Simulation summary

α-cristobalite SiO2(101) with 4.9 single silanols per nm², band of the Si-O stretch of OH bonded to Hf and Si (one mode per cell) at the reacting site after the step O-Hf(OMe)3* + H2S → O-Hf(OMe)2(SH)* + MeOH (earlier: Hf(OMe)4 monomer binds at O-H and loses OMe as MeOH), 1.6 nm² cell by r2SCAN+rVV10 (remark: such values missed their lab check in r2SCAN+rVV10; the product may have lower forms; less sure, as it couples to atoms that were held) => harmonic frequency 835 1/cm
zincblende ZnS(110) surface with one H₂S adsorbed per surface Zn atom and 1/3 of the molecules dissociated to SH + H, band of the skeletal bend at Mo bonded to Cl, two O and S (one mode per cell) at the reacting site after the step S-H* + MoO2Cl2 → S-MoO2Cl* + HCl, supercell cross-section 1.2 nm² by rev-vdW-DF2 (remark: the product may have lower forms) => harmonic frequency 317 1/cm
α-quartz GeO2 (P3121), Y on Ge's site next to interstitial H, charge 0, C1 symmetry, local vibrational mode: the 2nd highest of 4, a bend or wag of H across its bond to O by RPBE at r2SCAN's lattice => harmonic vibrational frequency (72-site supercell, single k-point) 1143 1/cm
bare Ru(0001), gain peak (mostly the C-H stretch of CH3 bonded to N; the lower in wavenumber of 2 such) in the infrared difference spectrum (after less before, reacting groups only, field normal to the surface, 20 cm-1 line width) of the step Hf(NMe2)4 → Hf(NMe2)3* + NMe2*, 1.0 nm² cell by r2SCAN+rVV10 (remark: such values missed their lab check in r2SCAN+rVV10; the product may have lower forms) => harmonic frequency 2959 1/cm
hydroxylated m-ZrO₂(001) (7.5 μ-OH per nm²), band of the symmetric Si-C stretch of CH3 bonded to Si (one mode per cell) at the reacting site after the step O-H* + SiMe3(NMe2) → O-SiMe3* + HNMe2, supercell cross-section 1.1 nm² by rev-vdW-DF2 (remark: such values missed their lab check in r2SCAN+rVV10; the product may have lower forms) => harmonic frequency 602 1/cm
amorphous InGaZnO₄ with 6.9 OH/nm², band of the O-H stretch of OH bonded to Ga and In (one mode per cell) at the reacting site before the step O-H* + WF6 → O-WF5* + HF, supercell cross-section 1.2 nm² by rev-vdW-DF2 (remark: such values missed their lab check in r2SCAN+rVV10; one small patch, and a learned potential made the glass) => harmonic frequency 3644 1/cm
adsorbate-free Ir(111), band of the Si-Cl stretch of Cl bonded to Ir and Si (mixed with the bend of IrH bonded to 9 Ir and Si; symmetric Ir-Si stretch of SiH bonded to Cl and two Ir; the lower in wavenumber of 2 such; one mode per cell) at the reacting site before the step SiH2Cl* → SiH2* + Cl* (earlier: SiH2Cl2 dissociates at its bond to Cl), supercell cross-section 1.0 nm² by r2SCAN+rVV10 (remark: such values missed their lab check in r2SCAN+rVV10; one H had left the Si atom beforehand, which the equation doesn't show) => harmonic frequency 390 1/cm, harmonic frequency with H replaced by D 374 1/cm
(101̄0) face of beta-Si₃N₄ carrying 4.5 NH₂ sites and 4.5 NH sites per nm², band of the rock of CH3 bonded to N (the 2nd highest in wavenumber of 3 such; 3 modes per cell) at the reacting site after the step N-H* + Hf(NMe2)4 → N-Hf(NMe2)3* + HNMe2, supercell cross-section 1.3 nm² by rev-vdW-DF2 (remark: such values missed their lab check in r2SCAN+rVV10; the product may have lower forms) => intensity-weighted band center in the harmonic approximation 1114 1/cm